Computed values

A neutral H interstitial in Sr2CaF6 (P-3m1) (36-atom cell, from the pure elements) was studied in PW91 (remark: doubtful: it includes the strain energy of another functional's geometry), where its energy of formation equals 2.38 eV. ReWS4 (Pm) was studied in PBE+D3(BJ), where its theoretical electronic band gap equals 0.00 eV. Within hybrid DFT (HSE06), a neutral B-site vacancy (VB) in AlBNP (P-6m2) ((0001) biaxial strain ε = +1.5% (indexed on the ordered crystal's axes), 48 atoms per cell) is found to have a theoretical widest band gap in the vicinity of the Fermi level of 0.516 eV, a theoretical highest occupied to lowest unoccupied eigenvalue gap of 0.205 eV, a total spin magnetic moment of the cell of 3 μ_B and a max. atomic spin moment m_s of 0.315 μ_B. A 2D form of 2H-tungsten ditelluride (number of layers: 1) was studied in rVV10, where its VBM depth below vacuum equals 4.76 eV.